Calculated properties

| crystal | space group | system | theory | remark | result | experimental value |
|---|---|---|---|---|---|---|
| β-Si₃N₄(0001) covered with NH₂ (6.0 nm⁻²) and NH (6.0 nm⁻²) | - | band of the rock of NH2 bonded to Si (3 modes per cell) at the reacting site before the step N-H* + Si(nPr)Cl3 → N-Si(nPr)Cl2* + HCl, lateral cell size 1.5 nm² | r²SCAN+rVV10 | such values missed their lab check in r2SCAN+rVV10 | position of the band's lowest-lying mode in the harmonic approximation 874 cm^-1; highest harmonic normal-mode frequency within the band 909 cm^-1 | - |
| post-reaction complex of the abstraction InF₃ + GeH₃ → InF₂ + GeH₃F in the gas phase | - | spin multiplicity 2 | PW6B95-D3(BJ)//ωB97X-D3(BJ) | not checked against measurements | enthalpy relative to the separated reactants at 298 K -170.9 kJ mol⁻¹ | - |
| Si(110):H with a single H on every topmost Si atom | - | surface Si atom (bonded to 3 Si, and to O of the adsorbate; 0.1 Å above the adsorbate-free surface's top heavy atom) beside reacted hexafluoroacetylacetone (enol) (turned into C5H3F6O2 (with H from the slab, on Si)), adsorbate coverage of 0.80 per nm² | PBEsol ΔSCF on r²SCAN+rVV10 geometries | its lab check passed, but had no case like this; other products may be lower | EB(Si 2p3/2) (adsorbate-free surface E_vac = 0, calibrated to one experimental line) 104.96 eV; silicon 2p3/2 core-electron binding energy shift (ΔCEBE) from the same level in the substrate 0.93 eV | - |
| adsorbate-free Pd(111) | - | C atom (in C6H5CoO; bonded to H, 2 C and Co; one of 5 alike) of the adsorbed product of the step CoCp(CO)2 → Co(C5H5)(CO)* + CO*, adsorbate coverage of 0.95 per nm² | r²SCAN+rVV10 | may be in another magnetic state; the product may have lower forms | bond distance R(C–H) 1.08 Å; shortest C–C bond length 1.42 Å; longest C–C bond length 1.43 Å; bond distance R(C–Co) 2.12 Å; height along the surface normal, measured from the adsorbate-free slab's topmost heavy atom 2.9 Å | - |
| reaction Ni(CH2CHCH2)(Cp)* → Ni(CH2CHCH2)* + (Cp)* on Si-terminated NiSi2(111) precovered with 2.6 N(CH3)2 per nm² | - | simulation cell of 1.15 nm² in the surface plane | harmonic transition-state theory on r²SCAN+rVV10//rev-vdW-DF2 | the same calculation in rev-vdW-DF2 missed its lab check on clean surfaces' barriers; may be too fast, as any rise to the separated fragments isn't counted | decadic logarithm of the forward rate coefficient in s⁻¹ at 200 °C 6.3; decadic logarithm of the forward rate coefficient in s⁻¹ at 300 °C 7.5; decadic logarithm of the forward rate coefficient in s⁻¹ at 400 °C 8.4; log10 of the reactive uptake coefficient at 300 °C, excluding site blocking by the layer 0.0 | - |
| wurtzite AlN | P63mc | Be on Al's site next to a vacancy of N, charge +2, atom: Al with 4 N at 1.82 to 2.22 Å, 2.6 Å from the defect | PBEsol ΔSCF on r²SCAN geometries | such values missed their lab check, which had only other elements | Al 2p core-electron binding energy shift (ΔCEBE) relative to the pristine lattice 1.31 eV | - |
| surface-hydroxylated m-HfO₂(1̄11) (2.3 OH_t and 2.3 OH_br per nm²) | - | C atom (bonded to 3 H and C; one of 3 alike) of intact adsorbed tBuNH2, adsorbate coverage of 0.76 per nm² | r²SCAN ΔSCF on r²SCAN+rVV10 geometries | not checked against measurements | core-level C 1s binding-energy shift (relative to C bonded to 3 H and C in gaseous tBuNH2) -0.19 eV; initial-state part of the C 1s shift (relative to C bonded to 3 H and C in gaseous tBuNH2) 0.76 eV; final-state (screening) part of the C 1s shift (relative to C bonded to 3 H and C in gaseous tBuNH2) -0.95 eV | - |
| the gas-phase dissociation LaCl2(NEt2) → LaCl(NEt2) + Cl | - | - | CCSD(T)//ωB97X-D3(BJ) | not checked against measurements | bond dissociation energy at 0 K 5.29 eV | - |
| Ge(111) covered by 1 ML H (one per top Ge atom) | - | etch step (*Ge)GeCl3 + Cl(g) → *Ge• + GeCl4(g) (Cl• breaking the last Ge-Ge back bond), lateral cell area of 1.25 nm² | r²SCAN+rVV10 | its electronic state is in doubt; the saddle covers only a later part of the step | ZPE correction to the activation energy (from the start of the reaction path) -0.01 eV | - |
| P substituting for Mo at the coincidence interface of tetragonal MoSi₂(110) with N-terminated WC-type TaN(0001) | - | 0.71 nm² of interface per solute atom, surface cell ratio 4:9, relative rotation 0.1°, residual TaN strain 2.8% / 2.5% | r2SCAN meta-GGA | not checked against measurements; an idealized interface, with no sites tried inside the TaN; the host has moments that may be an artifact; the fracture surfaces are metastable | FS segregation energy on the TaN side of the fracture with respect to substitutional solute in bulk MoSi₂ (negative favors segregation) -7.50 eV | - |
| gas-phase reaction TiEt(OMe)3 → Ti(OMe)3 + Et | - | - | a collision-limit estimate on PBE0-D3(BJ) | not checked against measurements | upper bound on log10(k∞/s⁻¹) at 200 °C -3.3; upper bound on log10(k∞/s⁻¹) at 300 °C 0.8; upper bound on log10(k∞/s⁻¹) at 400 °C 3.7 | - |
| amorphous In-Ga-O with In:Ga = 1:1 | - | O atom (neighbours Ga at 1.88 Å (which has 4 O), Ga at 1.89 Å (5 O), Ga at 1.92 Å (4 O); 2.36 Å from the defect) at interstitial H (charge -1; as H on metal; nearest metals Ga at 1.7 Å, Ga at 2.0 Å, In at 3.1 Å, In at 3.1 Å and In at 3.3 Å) | LAK ΔSCF on r²SCAN geometries | not checked against measurements; a learned potential made the glass; usually not the lowest form at this charge; without the cell's charged background, about 0.2 eV higher per unit of positive charge | core-electron binding energy shift ΔCEBE of O 1s from the O mean in the defect-free film 0.36 eV | - |
| Ni (nickel) | Fm3̄m, cubic | (243) surface plane, unreconstructed (111) vicinal | r²SCAN+rVV10 on rescaled PBEsol geometries | not checked against measurements | vacuum work function 4.63 eV | Ni (Fm-3m): work function 5.35 eV |
| V_O near the orthorhombic Hf₀.₅Zr₀.₅O₂(100)/amorphous Al₂O₃ interface | - | interface 2 + 4.6 Å into o-Hf₀.₅Zr₀.₅O₂, 1 hafnium + 2 zirconium neighbours | HSE06 hybrid DFT | one site in one model; this method missed its lab check | vertical +2→+1 CTL above the VBM of o-Hf₀.₅Zr₀.₅O₂ 4.74 eV; Franck-Condon relaxation energy in charge state +1 after the vertical transition from +2 1.14 eV; vertical +1→+2 CTL above the VBM of o-Hf₀.₅Zr₀.₅O₂ 2.42 eV; Franck-Condon relaxation energy in charge state +2 after the vertical transition from +1 1.18 eV; ΔQ between the relaxed geometries of charge states +2 and +1 3.7 amu^½ Å | - |
| elementary step SiH₂Cl₂* → SiHCl₂* + H* on the Si termination of Mo₃Si(110) at 7.4 nm⁻² Br precoverage | - | simulation cell of 1.35 nm² in the surface plane | r²SCAN+rVV10//rev-vdW-DF2 | the same calculation in rev-vdW-DF2 missed its lab check on clean surfaces' barriers; the saddle has no imaginary mode on a rigid slab; the layer rearranges into a higher form than its reference, and a lower one may exist; it binds differently on the clean surface | change in transition-state energy from the clean surface, with both energies relative to the gas 2.25 eV | - |
| Ge–O scission in SiGe oxide by F⁻(aq) (cluster model: Ge(OH)₃-OSiH₃) | - | no additional explicit waters, 1 M etchant, associative pathway | ωB97M-V/C-PCM//B3LYP-D4 | this method missed its lab check; with so few waters the barrier may be far off | Gibbs free energy of activation ΔG‡ at 25 °C for the greatest climb from the reactants or any previously reached minimum 71.1 kJ mol⁻¹; log10 of the pseudo-first-order Eyring rate constant per bond in s⁻¹ at 25 °C and 1 mol/L etchant 0.3 | - |
| Ti on a Ru site at the Σ7 (321)[1̄11] symmetric tilt grain boundary of CsCl-structured RuAl | - | 1 solute atom per 1.00 nm² | r2SCAN meta-GGA | not checked against measurements | impurity segregation energy at the most favourable site with respect to a substitutional lattice site in bulk RuAl (negative = exothermic) -0.61 eV | - |
| amorphous In-Ga-O with In:Ga = 1:2 | - | O atom (bonded to 1 In and 2 Ga at 1.81 to 2.19 Å), melt-quench model no. 8, without defects | r²SCAN with semicore states | such values missed their lab check; a learned potential made the glass | oxygen-17 quadrupolar coupling C_Q 5.68 MHz | - |
| Ru (ruthenium metal) | P6₃/mmc, hexagonal | randomly distributed Rh_Ru substitutional defects, 6.2 defects per 100 lattice sites, static lattice, directionally averaged | LDA + Kubo-Greenwood on PBEsol geometries | - | residual resistivity ρ0 2.6 uOhm cm; residual electrical resistivity normalized by defect concentration 0.42 μΩ cm per % of sites | - |
| reaction Ni(EtCp)2* → Ni(EtCp)* + (EtCp)* on Al/Ni-terminated NiAl(110) precovered with 12.2 Al per nm² | - | simulation cell of 1.64 nm² in the surface plane | optB88-vdW//rev-vdW-DF2 | the same calculation in rev-vdW-DF2 missed its lab check on clean surfaces' barriers; DFT didn't follow the whole path | transition-state energy relative to the adsorbed reactant 0.84 eV; transition-state energy relative to the gas-phase reactant -0.86 eV | - |
| ion-pair production in the gas phase (e + OsF₅ → OsF₄⁺ + F⁻ + e) | - | - | CCSD(T)//ωB97X-D3(BJ) | not checked against measurements; a ground state's spin is unsure | thermochemical threshold Eth(0 K) 11.02 eV | - |
| MgF2(110) | - | ligand transfer F* + SOCl2 → Cl* + SOFCl, which hands Cl to a top Mg atom (originally bonded to 5 F), 1.58 nm² cell | HSE06-D3(BJ)//r²SCAN+rVV10 | r2SCAN+rVV10 missed its lab check on barriers; a lower path may exist | activation energy Ea, referenced to the adsorbed state 1.25 eV; ΔETS (relative to the separated reactants) 0.15 eV; reverse barrier from the adsorbed products 0.14 eV | - |
| polar Pca2₁ ZrO₂ with cation-site fractions of 12.5% La and 6.25% W | - | zero external stress, one Zr₂₆La₄W₂O₆₄ SQS supercell, one domain, index 1 for the long axis and 3 for the polar axis, pointing along P relative to fluorite | GGA-PBEsol | not checked against measurements | piezoelectric coefficient e33 -1.83 C/m2; piezoelectric coefficient e31 -1.86 C/m2; piezoelectric coefficient e32 -1.35 C/m2; piezoelectric coefficient e15 -0.20 C/m2; piezoelectric coefficient e24 0.69 C/m2 | - |
| a single Ti adatom on Cu(100) under 1.5% of biaxial tension | - | - | r²SCAN+rVV10 | this method missed its lab check on metal adatoms | E_ads (vs. isolated atom, negative = bound) -3.485 eV | - |
| wurtzite gallium(III) nitride | P6₃mc, hexagonal | Mn_Ga–Sc_Ga pair, charge +2, spin 1, about Cs symmetry, nucleus: Mn with 4 N at 1.78 to 1.81 Å, part of the defect and with the most spin | DD-PBE0 on HSE06 geometries | - | ∫(ρ↑ − ρ↓) dV over the atom's Voronoi cell 2.050 electrons | - |
| amorphous Ga-Zn-O with Ga:Zn = 1:5 | - | O atom (neighbours Zn at 1.95 Å (which has 4 O), Zn at 1.97 Å (4 O), Zn at 1.98 Å (4 O), Zn at 1.99 Å (4 O)), pristine structure from quench run 4, 1 eV line broadening, absolute energy scale set by the measured peak of ZnO | r²SCAN with a full core hole | not checked against measurements; a learned potential made the glass | O K-edge XAS peak cross-section (1st of 3 peaks) 1.01 Mb; O K-edge XANES peak height (absolute cross section, 2nd of 3 peaks) 0.42 Mb; peak absorption cross section σ_peak at the oxygen K edge (3rd peak out of 3) 0.43 Mb | - |
| α-cristobalite SiO2(101) with 4.9 single silanols per nm² | - | Ti atom (in C9H21O3Ti; bonded to 3 O, and to O of the surface) of the adsorbed product of the step O-SiMe3* + Ti(OiPr)4 → O-Ti(OiPr)3* + SiMe3(OiPr) (earlier: SiMe3(NMe2) binds at O-H and loses NMe2 as HNMe2), coverage 0.61 per nm² | PBEsol ΔSCF on r²SCAN+rVV10 geometries | not checked against measurements; the product may have lower forms; less sure for a transition metal in a compound | core-level Ti 2p3/2 binding-energy shift (relative to Ti bonded to 4 O in gaseous Ti(OiPr)4) 0.86 eV | - |
| MFM capacitor at V = 0 (film: Pca21 Hf₀.₅Zr₀.₅O₂ (001), both electrodes: W (110)) | - | 8-cation-layer film, cation-ordered, strained bcc W electrodes matching the film, abrupt single domain, cubic fluorite taken as zero polarization, Mo in place of W in the top electrode's first plane, the top interface at the head of P | PBEsol on r²SCAN+rVV10 geometries | the same calculation in HSE06 missed its lab check | Schottky barrier for electrons ΦBn (P away from the contact) 1.27 eV; electron Schottky barrier height with polarization pointing toward the interface 1.37 eV; hole Schottky barrier height with polarization pointing away from the interface 2.79 eV; EF − EV at the interface that the polarisation points towards 2.68 eV | - |
| gaseous OsMe | - | name: methylosmium | binary-encounter-Bethe (BEB) theory on G0W0 levels//ωB97X-D3(BJ) | not checked against measurements | 50 eV total electron ionisation (EI) cross-section 11.2 Å²; 70 eV total electron ionisation (EI) cross-section 11.3 Å²; 100 eV total electron ionisation (EI) cross-section 10.7 Å²; 200 eV total electron ionisation (EI) cross-section 8.23 Å²; 500 eV total electron ionisation (EI) cross-section 4.75 Å²; 1000 eV total electron ionisation (EI) cross-section 2.86 Å² | - |
| α-aluminium oxide | - | Mo_Al, spin magnetic moments of 0 and 1 μB in charge states -3 and -4, respectively, metastable in charge state -3 | DD-r²SCAN | a lower electronic state was found; an unsure charge correction; such values missed their lab check | Eem for electron capture at q = -3 (vertical, if radiative) 1.58 eV; vertical absorption energy for exciting an electron from the defect at charge -4 to the conduction band 3.81 eV; vertical luminescence energy for valence-band hole capture, initial defect charge -4 6.34 eV; E_opt (vertical), hole photoionization to the valence band from charge -3 8.57 eV | - |
| hafnon (hafnium orthosilicate) | - | Bi_Si | DD-RSH-CAM | this method missed its lab check on levels | ZPL (e⁻ capture at q = 0) 4.64 eV; reorganisation energy λ for electron capture by a centre of charge 0 1.19 eV; mean phonon energy Eph for capture of an electron by the 0 charge state 80 meV; lower bound on the electron–phonon coupling strength (Huang–Rhys S) for electron capture at defect charge 0 14.9; classical activation energy for non-radiative electron capture by a centre of charge 0 2.49 eV; luminescence peak if a centre of charge 0 captures an electron radiatively 3.45 eV | - |
| reaction Rh(EtCp)(cod)* + O* → Rh(EtCp)* + cyclo[CH(O)CH2CH2CHCHCH2CH2CH]* on Rh(211) | - | cod: 1,5-cyclooctadiene | rev-vdW-DF2 | this method missed its lab check; an adsorbate's ring lies on the surface, and has nearly left its metal; the barrier may be far too high, as the path may not begin at the reactant's lowest pose; only an estimate, as no saddle converged | reaction barrier referenced to the separately adsorbed reactants 2.07 eV | - |